First-principles data

compound; case; functional; remark; isotropic component of the germanium-73 hyperfine tensor [MHz]; ⁷³Ge dipolar hyperfine constant T (A∥ = a_iso + 2T) [MHz]
diamond-cubic Ge; vanadium interstitial, at the measured lattice, charge +1, spin 2, about Td symmetry, nucleus: Ge with 4 Ge at 2.44 to 2.45 Å, 6.19 Å from the atom with the most spin, mean of 12 alike; hybrid DFT (HSE06); "a mean over unlike nuclei or directions; the isotropic part lacks core polarization"; -0.88; -0.03